Q: What does RPBE on r2SCAN geometries give for a Fe atom occupying a N lattice site in hexagonal TaN (P-6m2)?
A: The atomic magnetic moment of iron is 0.11 μ_B.